Simulation summary

r²SCAN+rVV10 predicts that the P21/c monoclinic phase of Hf0.5Zr0.5O2 with Gd dopants at 6.25% of cation sites and charge-neutralizing O vacancies at 1.56% of sites (lattice-matched to the polar phase's (001) plane under -2% biaxial strain, own minimum-energy orientation, cation disorder from a single Hf15Zr15Gd2O63 SQS) has an ECN of O of 3.3 and a mean bond length at O sites of 2.118 Å. r²SCAN+rVV10 gives antipolar orthorhombic Pbca HfO2 with cation fractions of 12.5% aluminum and 12.5% tantalum (relaxed lattice parameters and positions (zero stress), one Hf24Al4Ta4O64 SQS, no configurational averaging) an ECN of O of 3.3 and a mean bond length at O sites of 2.091 Å. r²SCAN+rVV10 gives polar orthorhombic Hf0.5Zr0.5O2 with both Ge substitution (6.25% of cation sites) and uncompensated O-site vacancies (3.12% of O sites) (relaxed lattice parameters and positions (zero stress), one Hf15Zr15Ge2O62 SQS, no configurational averaging) an ECN of O of 3.3 and a mean bond length at O sites of 2.124 Å. r²SCAN+rVV10 predicts that layered hexagonal (held flat) ZnO with Li on 4.17% of the cation sites and Ga on 4.17% of the cation sites (stress-free, one quasi-random Zn44Li2Ga2O48 cell) has an ECN of O of 4.4 and a mean bond length at O sites of 2.016 Å. r²SCAN+rVV10 predicts that Sc-doped antipolar orthorhombic Pbca Hf0.5Zr0.5O2 with 6.25% Sc on the cation sites and 1.56% charge-compensating O vacancies on the O sites (lattice-matched to the polar phase's (001) plane under +2% biaxial strain, own minimum-energy orientation, cation disorder from a single Hf15Zr15Sc2O63 SQS) has an ECN of O of 3.4 and a mean bond length at O sites of 2.149 Å. r²SCAN+rVV10 predicts that tetragonal (P42/nmc) Hf0.5Zr0.5O2 with Si on 6.25% of the cation sites (clamped to the polar phase's (001) plane at -2% biaxial strain, in its own lowest orientation, one quasi-random Hf15Zr15Si2O64 cell) (remark: the tetragonal cell is distorted, and is tetragonal only on average) has an ECN of O of 3.0 and a mean bond length at O sites of 2.070 Å. r²SCAN+rVV10 predicts that non-polar orthorhombic (Pbcn) HfO2 with Lu on 6.25% of the cation sites and Nb on 6.25% of the cation sites (stress-free, one quasi-random Hf28Lu2Nb2O64 cell) has an ECN of O of 2.9 and a mean bond length at O sites of 2.076 Å. r²SCAN+rVV10 predicts that ZrO2:Y,Ta (12.5 and 12.5 cat%, respectively) in the monoclinic P21/c phase (relaxed lattice parameters and positions (zero stress), one Zr24Y4Ta4O64 SQS, no configurational averaging) has an ECN of O of 3.3 and a mean bond length at O sites of 2.137 Å. r²SCAN+rVV10 predicts that the polar Pca2₁ phase of Hf0.5Zr0.5O2 with 6.25 cat.% Ga and compensating vacancies on 1.56% of O sites (film orientation (111), -1% biaxial strain, Hf15Zr15Ga2O63 simulation cell, one quasi-random structure) has an ECN of O of 3.3 and a mean bond length at O sites of 2.115 Å. r²SCAN+rVV10 predicts that tetragonal (P42/nmc) ZrO2 with Gd on 6.25% of the cation sites, Ge on 3.12% of the cation sites and compensating vacancies on 1.56% of the O sites (stress-free, one quasi-random Zr29Gd2GeO63 cell) has an ECN of O of 3.3 and a mean bond length at O sites of 2.140 Å. r²SCAN+rVV10 predicts that antipolar orthorhombic (Pbca) Hf0.5Zr0.5O2 with Y on 6.25% of the cation sites and compensating vacancies on 1.56% of the O sites (clamped to the polar phase's (111) plane at +3% biaxial strain, in its own lowest orientation, one quasi-random Hf15Zr15Y2O63 cell) has an ECN of O of 3.4 and a mean bond length at O sites of 2.159 Å. r²SCAN+rVV10 gives polar orthorhombic (Pca21) ZrO2 with Al on 6.25% of the cation sites, Sc on 6.25% of the cation sites and compensating vacancies on 3.12% of the O sites (stress-free, one quasi-random Zr28Al2Sc2O62 cell) (remark: a more distorted form of the stress-free polar phase is lower) an ECN of O of 3.2 and a mean bond length at O sites of 2.114 Å. r²SCAN+rVV10 gives HfO2:Y,Nb (6.25 and 6.25 cat%, respectively) in the monoclinic P21/c phase (lattice-matched to the polar phase's (001) plane under -2% biaxial strain, own minimum-energy orientation, cation disorder from a single Hf28Y2Nb2O64 SQS) an ECN of O of 3.4 and a mean bond length at O sites of 2.107 Å. r²SCAN+rVV10 gives antipolar orthorhombic (Pbca) HfO2 with La on 6.25% of the cation sites, Ce on 3.12% of the cation sites and compensating vacancies on 1.56% of the O sites (stress-free, one quasi-random Hf29La2CeO63 cell) an ECN of O of 3.3 and a mean bond length at O sites of 2.141 Å. r²SCAN+rVV10 gives charge-compensated Mg-doped tetragonal Hf0.5Zr0.5O2 (P42/nmc) with Mg on 6.25% of cation sites and vacancies on 3.12% of O sites (lattice-matched to the polar phase's (001) plane under 0% biaxial strain, own minimum-energy orientation, cation disorder from a single Hf15Zr15Mg2O62 SQS) (remark: the tetragonal cell is distorted, and is tetragonal only on average) an ECN of O of 3.4 and a mean bond length at O sites of 2.137 Å. r²SCAN+rVV10 gives the polar Pca2₁ phase of Hf0.5Zr0.5O2 with 3.12 cat.% Mg and compensating vacancies on 1.56% of O sites (film orientation (111), -3% biaxial strain, Zr16Hf15MgO63 simulation cell, one quasi-random structure) an ECN of O of 3.4 and a mean bond length at O sites of 2.113 Å.